Y10Ge3Sb3 (P-62m), (10-10) surface, ending in GeSb over 2 Y | r2SCAN meta-GGA | mean of the two principal surface stresses (tension positive): 1.4 N/m
Na (Im-3m), (211) surface, ending in Na over Na | r2SCAN meta-GGA | mean of the two principal surface stresses (tension positive): 0.1 N/m
strontium triarsenide (C2/m, #12), (001)-oriented surface, top layer Sr, then As | r2SCAN+rVV10 | mean of the two principal surface stresses (tension positive): -0.2 N/m
Heusler LuPd<sub>2</sub>In, (100)-oriented surface, top layer half a layer of Pd, then LuIn | r2SCAN meta-GGA | mean of the two principal surface stresses (tension positive): 1.1 N/m
La<sub>3</sub>Ga<sub>2</sub>Sn<sub>3</sub> (Cmcm, #63), (110)-oriented surface, top layer Sn, then Sn and 2 La | r2SCAN meta-GGA | mean of the two principal surface stresses (tension positive): 0.2 N/m
Ca3Ag4In2 (C2/m), (20-1) surface, ending in half a plane of Ca over In | r2SCAN meta-GGA | mean of the two principal surface stresses (tension positive): 0.8 N/m
alpha-elemental tin (Fd-3m, #227), (110)-oriented surface, top layer half a layer of Sn, then Sn | r2SCAN meta-GGA | mean of the two principal surface stresses (tension positive): -0.1 N/m
ordered Hf<sub>0.8</sub>Ti<sub>0.2</sub>N (I4/m, #87), (100)-oriented surface, top layer HfN, then HfN and TiN | r2SCAN meta-GGA | mean of the two principal surface stresses (tension positive): 3.2 N/m